DFT results

[HSE06 hybrid DFT] X2-Sc2SiO5 (C2/c), neutral He interstitial, 32-atom cell: calculated widest gap near the Fermi level = 6.378 eV, calculated gap between filled and empty levels = 6.378 eV
[BEEF-vdW] tetragonal CaCu9Cd2 (P4/mbm): density of states within about 0.4 eV of the Fermi level = 0.344 states/eV per atom
[DFT (PBEsol)] Zr2Co3Si5 (C2/c): density of states within about 0.4 eV of the Fermi level = 0.360 states/eV per atom, spin polarisation near the Fermi level = -1.92 %, largest spin moment on one atom = 0.276 μB
[DFT (PBEsol)] monoclinic CsHgBrI2 (P2_1/m): volume = 44.6 Å³/atom
[r2SCAN+SOC] orthorhombic Ti5Ru6Sb (Immm), neutral vacant ruthenium site (next to 6 Ru, 2 Sb and 6 Ti), supercell size: 24 atoms (remark: doubtful: the average over energy may be far from the value at the Fermi level itself, and can even change the other way): density of states within about 0.4 eV of the Fermi level = 0.231 states/eV per atom
[vdW-DF-cx] monoclinic Rb5H3Cl2 (C2/m): mean electron effective mass = 0.65 m_e
[DFT (PBEsol)] Ti2InN (R3m), (11-20) surface, 7.6 Å film: surface energy = 2.05 J/m2
[r2SCAN meta-GGA] MgZr6Al (P4/mmm), In substituting for Mg, 1 in 4: lattice constant a = 4.430 Å, lattice constant c = 8.834 Å, mean distance from the doped site to its 12 nearest neighbours = 3.157 Å, change in volume per atom = -0.163 %
[r2SCAN+rVV10] monoclinic Au3O4 (P2_1/c), (010) face, thickness t = 13.6 Å: surface energy = 1.12 J/m2
[r2SCAN meta-GGA] tetragonal Cu4Pd2Co8NiPt (I4/mmm): volume = 12.0 Å³/atom
[HSE06 hybrid DFT] tetragonal Ca2ZnNBi (P4/mmm): density of states within about 0.4 eV of the Fermi level = 0.083 states/eV per atom
[OFR2] double perovskite Sr2CoNbO6 (Fm-3m), neutral cobalt on the niobium site, supercell size: 40 atoms: net spin moment of the cell = 6.004 μB, largest spin moment on one atom = 2.688 μB